Computed values

Compound  Symmetry  System  Functional  Remark  Result
Y6SbP2Se3  P-1  S(P) defect, 1 in 6  PET-OMAD-S (machine-learned potential)  -  substitution energy -0.61 eV
GaZn2V  P4/mmm  -  r²SCAN  -  K0 135 GPa
Ti3Co4Cu  R-3m  Fe substituting for Co (next to 6 Co, 3 Cu and 5 Ti), 1 in 16  r²SCAN  -  length of lattice vector a 4.093 Å; c-axis lattice parameter 20.10 Å; average distance from the dopant site to its 14 nearest neighbors 2.676 Å; per-atom volume change ΔV/V0 -0.050 %
ordered WS1.5Te0.5  Cm  two-dimensional structure, 2 layers  LDA  doubtful  electron affinity 5.40 eV
Zn8Cd2Se3S5Te2  C2  -  Stillinger-Weber (force field)  -  Hill-averaged shear modulus GH 31.45 GPa; E_VRH 83.12 GPa; highest Γ-point phonon frequency of the simulation cell 432.4 1/cm; ΔE_mix vs. Imm2 CdZn4Se4Te and Imm2 CdZn4S4Te 7.472 meV/atom; Voigt-Reuss-Hill Poisson ratio ν_VRH 0.322; polycrystalline longitudinal elastic wave velocity vl 4.912 km/s
InCuAgSc  F-43m  (110) slab, 9.2 Å film  r²SCAN  -  mean nearest-neighbour (NN) spacing 2.786 Å; z_max − z_min of the slab's atomic positions 7.195 Å; shortest interatomic distance 2.737 Å
KCsAs2P  Fmmm  Ge(As) defect, 1 in 12  r²SCAN+rVV10  -  total spin moment ms of the cell 1 μ_B; largest atomic spin magnetic moment 0.146 μ_B
AuAlClBr3  P1  sheet, 2 layers  rVV10  -  computed E_gap 2.01 eV